Computed values

| Formula | Symmetry | System | Method | Remark | Result |
|---|---|---|---|---|---|
| monoclinic BaBi₂B₄O₁₀ | P2₁/c | substitutional Pb impurity at the Bi site (PbBi), 4e site at (0.27, 0.65, 0.63), most favorable growth conditions for the defect | r²SCAN with HSE06 band edges | - | formation energy with Fermi level at valence band top (charge +1) -0.05 eV |
| La5O2NS4 | C2/m | O on S's site, site 4i at 0.34 0 0.76, in the growth that favours it most | r²SCAN with HSE06 band edges | further charges may be stable | formation energy with Fermi level at valence band top (charge 0) 0.66 eV |
| trigonal Sr₃Ga₃SbSi₂O₁₄ | P321 | substitutional W impurity at the Sb site (WSb), defect formation energy minimized over growth conditions | r²SCAN with HSE06 band edges | - | formation energy with Fermi level at valence band top (charge +1) -3.37 eV; formation energy with Fermi level at valence band top (charge 0) 0.95 eV; formation energy with Fermi level at valence band top (charge -1) 6.10 eV |
| hexagonal Sn₅W₈O₂₂ | P6₃/m | substitutional Cl impurity at the O site (ClO), lattice site 2a (0 0 0.25), growth environment most favourable for its incorporation | r²SCAN with HSE06 band edges | further charges may be stable | formation energy with Fermi level at valence band top (charge +1) -0.47 eV |
| trigonal barium metatantalate (BaTa₂O₆) | P-31m | substitutional Mo impurity at the Ta site (MoTa), defect formation energy minimized over growth conditions | r²SCAN with HSE06 band edges | further charges may be stable | formation energy with Fermi level at valence band top (charge 0) 0.88 eV |
| chalcopyrite cadmium germanium diphosphide | I-42d | substitutional Mn impurity at the Ge site (MnGe), defect formation energy minimized over growth conditions | r²SCAN with HSE06 band edges | - | formation energy with Fermi level at valence band top (charge +1) 1.05 eV; formation energy with Fermi level at valence band top (charge 0) 1.29 eV |
| rhombohedral IGZO (ZnInGaO₄) | R3m | substitutional Br impurity at the O site (BrO), lattice site 3a (0 0 0.36), growth environment most favourable for its incorporation | r²SCAN with HSE06 band edges | further charges may be stable | formation energy with Fermi level at valence band top (charge +1) -1.20 eV |
| Sr2DyNbO6 | P21/c | Dy on Nb's site, in the growth that favours it most | r²SCAN with HSE06 band edges | further charges may be stable | formation energy with Fermi level at valence band top (charge -1) 4.51 eV; formation energy with Fermi level at valence band top (charge -2) 5.81 eV |
| triclinic C₁₁H₁₆Cl₃N₅Pd | P-1 | substitutional O impurity at the Cl site (OCl), 2i, frac. coords. 0.05 0.89 0.79, atomic μ fixed by the host's decomposition phases | r²SCAN+rVV10 with HSE06 band edges | - | formation energy with Fermi level at valence band top (charge 0) 0.21 eV |
| orthorhombic potassium triniobate (KNb₃O₈) | Cmcm | substitutional W impurity at the Nb site (WNb), 8f (0, 0.37, 0.06), growth conditions giving the lowest defect formation energy | r²SCAN with HSE06 band edges | further charges may be stable | formation energy with Fermi level at valence band top (charge +1) -3.42 eV |
| monoclinic Au₂(Se₂O₅)(SeO₃)₂ | C2/c | Cu in an interstitial position (Cuᵢ), chemical potentials set by the host's decomposition products | r²SCAN with HSE06 band edges | further charges may be stable | formation energy with Fermi level at valence band top (charge +2) -0.99 eV; formation energy with Fermi level at valence band top (charge +1) 0.03 eV |
| monoclinic Ca₄GeN₄ | P2₁/c | Ca on the Ge site (CaGe), defect formation energy minimized over growth conditions | r²SCAN with HSE06 band edges | - | formation energy with Fermi level at valence band top (charge -1) 4.70 eV; formation energy with Fermi level at valence band top (charge -2) 6.20 eV |
| orthorhombic bismuth orthotantalate | - | substitutional W impurity at the Ta site (WTa), defect formation energy minimized over growth conditions | r²SCAN with HSE06 band edges | further charges may be stable | formation energy with Fermi level at valence band top (charge +1) -2.89 eV; formation energy with Fermi level at valence band top (charge 0) 0.80 eV; formation energy with Fermi level at valence band top (charge -1) 4.54 eV |
| orthorhombic MgGaF₅ | C222₁ | Mg on the Ga site (MgGa), defect formation energy minimized over growth conditions | r²SCAN with HSE06 band edges | further charges may be stable | formation energy with Fermi level at valence band top (charge 0) 0.75 eV |
| cubic barium aluminum niobate (Ba₂AlNbO₆) | Fm-3m | substitutional La impurity at the Ba site (LaBa), defect formation energy minimized over growth conditions | r²SCAN with HSE06 band edges | further charges may be stable | formation energy with Fermi level at valence band top (charge +1) -3.27 eV |
| monoclinic Ba₂Bi₂O₅ | P2₁/c | substitutional Pb impurity at the Bi site (PbBi), defect formation energy minimized over growth conditions | r²SCAN with HSE06 band edges | - | formation energy with Fermi level at valence band top (charge +1) -0.34 eV |
| orthorhombic Na₄AgF₅ | Immm | substitutional Ca impurity at the Na site (CaNa), Wyckoff 4i, x = 0, y = 0, z = 0.2, growth conditions giving the defect its lowest formation energy | r²SCAN with HSE06 band edges | further charges may be stable | formation energy with Fermi level at valence band top (charge +1) 0.26 eV |
| BaAgP3O9 | P212121 | Ba on Ag's site, in the growth that favours it most | r²SCAN with HSE06 band edges | - | formation energy with Fermi level at valence band top (charge +1) -0.56 eV; formation energy with Fermi level at valence band top (charge -1) 6.27 eV |
| cubic In₇GaP₈ | F-43m | interstitial In (Inᵢ), defect formation energy minimized over growth conditions | r²SCAN+rVV10 with HSE06 band edges | further charges may be stable | formation energy with Fermi level at valence band top (charge +3) 0.66 eV; formation energy with Fermi level at valence band top (charge +2) 0.91 eV; formation energy with Fermi level at valence band top (charge +1) 1.41 eV; formation energy with Fermi level at valence band top (charge 0) 2.81 eV |
| monoclinic CaMg₃GeN₄ | Cm | substitutional O impurity at the N site (ON), Wyckoff 2a, (x, y, z) = (0.73, 0, 0.33), μ_i fixed by the compound's decomposition products | r²SCAN with HSE06 band edges | further charges may be stable | formation energy with Fermi level at valence band top (charge +1) -0.27 eV |
| rhombohedral CaZr(SO₄)₃ | R3c | O monovacancy (VO), 18b (0.03 0.21 0.56), allowed μ_i giving the lowest defect E_form | r²SCAN with HSE06 band edges | further charges may be stable | formation energy with Fermi level at valence band top (charge +2) -2.74 eV |
| Bi2O2(SeO4) | Ccce | Sn on Bi's site, in equilibrium with the phases into which the crystal would decompose | r²SCAN with HSE06 band edges | further charges may be stable | formation energy with Fermi level at valence band top (charge +1) 0.51 eV |
| monoclinic PbTi₃O₇ | P2₁/m | substitutional Cl impurity at the O site (ClO), 2e site at (0.83, 0.25, 0.94), most favorable growth conditions for the defect | r²SCAN with HSE06 band edges | further charges may be stable | formation energy with Fermi level at valence band top (charge +1) -0.59 eV |
| ilmenite-type LN | R-3 | substitutional C impurity at the O site (CO), defect formation energy minimized over growth conditions | r²SCAN with HSE06 band edges | - | formation energy with Fermi level at valence band top (charge +3) -5.78 eV; formation energy with Fermi level at valence band top (charge 0) 4.98 eV; formation energy with Fermi level at valence band top (charge -1) 8.52 eV; formation energy with Fermi level at valence band top (charge -2) 11.89 eV |